Within ωB97M-V//r2SCAN+rVV10, the reaction O-SiH2(NEt2)* + OH → O-SiH(NEt2)(OH)* + H (ligand's substitution by a radical; following O-H* + SiH2(NEt2)2 → O-SiH2(NEt2)* + HNEt2; the grafted Si is bonded to one O of the surface) on OH-terminated α-cristobalite SiO2(101), 4.9 single SiOH/nm² (slab model with a 1.63 nm² lateral cell) (remark: not checked against measurements; includes a rearrangement after desorption) is found to have a desorption energy E_des (gaseous product) of -0.42 eV.

The etch step *Ta + *OH + HCl(g) → *Ta-Cl + H2O(g) (HCl turning OH into H2O) on OH-terminated a-Ta2O5, 4.7 OH/nm² (periodic surface cell, 1.27 nm² in area) was studied in RPBE//r2SCAN+rVV10 (remark: not checked against measurements; a better way to the gas may need less; one patch of a glass that a learned potential made; the surface is metastable, as it has a lower form), where its desorption energy of the product molecule equals 0.68 eV.

The ligand transfer F* + BCl3 → Cl* + BFCl2, which hands Cl to a top Sn atom (originally bonded to 6 F; already with 2 Cl in place of as many F) on SnF4(001) slab (periodic surface cell, 1.65 nm² in area) was studied in r2SCAN+rVV10 (remark: not checked against measurements; includes a rearrangement after desorption; the product has a lower form), where its desorption energy of the product molecule equals -0.01 eV.

The reaction O-H* + O-AlMeCl* → (O)2AlCl* + CH4 (later ligand exchange; following O-H* + AlMe2Cl → O-AlMeCl* + CH4; the grafted Al is bonded to one O and one OH of the surface) on hydroxylated hexagonal La2O3(0001) at a coverage of 10.0 OH per nm² (slab model with a 1.20 nm² lateral cell) was studied in RPBE//r2SCAN+rVV10 (remark: not checked against measurements; includes a rearrangement after desorption), where its desorption energy E_des (gaseous product) equals -0.74 eV.

The etch step (*N)2(*NH)Si(NH2) + HF(g) + H2O(g) → (*N)2SiF(NH2)···*NH2 + H2O(g) (HF adding across the Si-N back bond (to *NH), with H2O as the proton's relay) on β-Si3N4(0001) with a NH2 coverage of 6.0 nm⁻² and a NH coverage of 6.0 nm⁻² (periodic surface cell, 1.50 nm² in area) was studied in rev-vdW-DF2//r2SCAN+rVV10 (remark: not checked against measurements; a better way to the gas may need less), where its desorption energy of the product molecule equals 0.66 eV.

Within RPBE//r2SCAN+rVV10, the reaction O-H* + O-Y(MeCp)2* → (O)2Y(MeCp)* + MeCpH (later ligand exchange; following O-H* + Y(MeCp)3 → O-Y(MeCp)2* + MeCpH; the grafted Y is bonded to one O and one OH of the surface) on bixbyite-type Y2O3(111), hydroxylated, with a bridging OH density of 3.1 nm⁻² (simulation box cross-sectional area: 1.94 nm2) (remark: not checked against measurements) is found to have a desorption energy of the gaseous byproduct of -0.98 eV.

The etch step *NH2 + *NH → *N + NH3(g) (NH3 forming from NH2 and a neighbouring NH; once the site has reacted with 3 HBr) on pristine TiN(100) surface (periodic surface cell, 1.16 nm² in area) was studied in RPBE//r2SCAN+rVV10 (remark: not checked against measurements; its electronic state is in doubt; the reference surface relaxed to a lower form), where its desorption energy of the product molecule equals 0.51 eV.

Within r2SCAN+rVV10, the etch step *RuF2 + *F → RuF3(g) (the Ru is an adatom, and takes F from the terrace) on F-covered RuAl(110) (4.0 F/nm² on the terrace) (periodic surface cell, 1.00 nm² in area) (remark: not checked against measurements; a structure isn't fully relaxed; its electronic state is in doubt; r2SCAN+rVV10's magnetism here may be an artefact; the open-shell product is less sure) is found to have a desorption energy of the product molecule of 4.49 eV.

The etch step (*Si)3Si• + PF5(g) → (*Si)3SiF + PF4(g) (the dangling bond taking F from PF5) on Si(111) with one F bonded to every outermost Si atom (periodic surface cell, 1.15 nm² in area) was studied in HSE06-D3(BJ)//r2SCAN+rVV10 with a ωB97M-V cluster correction (remark: not checked against measurements), where its desorption energy of the product molecule equals 0.18 eV.

The etch step *Ga + *SbH2 + HBr(g) → *Ga-Br + SbH3(g) (HBr turning SbH2 into SbH3; once the site has reacted with 2 HBr) on bare GaSb(110) (1.58 nm² cell) was studied in rev-vdW-DF2//r2SCAN+rVV10 (remark: not checked against measurements; a better way to the gas may need less), where its desorption energy E_des of the volatile product equals 0.63 eV.

Within r2SCAN+rVV10, the reaction O-H* + As(NMe2)3 → O-As(NMe2)2* + HNMe2 (first ligand exchange) on α-Al2O3(0001) bearing 15.3 bridging OH per nm² (hydroxylated) (simulation box cross-sectional area: 1.37 nm2) (remark: not checked against measurements; includes a rearrangement after desorption) is found to have a desorption energy of the gaseous byproduct of -0.83 eV.

The etch step *Ga + *OH + HBr(g) → *Ga-Br + H2O(g) (HBr turning OH into H2O) on GaN(0001) with 75% of the surface Ga atoms terminated by OH and 25% by H2O (periodic surface cell, 1.05 nm² in area) was studied in ωB97M-V//r2SCAN+rVV10 (remark: not checked against measurements; a better way to the gas may need less; other bonds change too; the polar slab has an unscreened field; the surface is metastable, as it has a lower form), where its desorption energy of the product molecule equals 0.10 eV.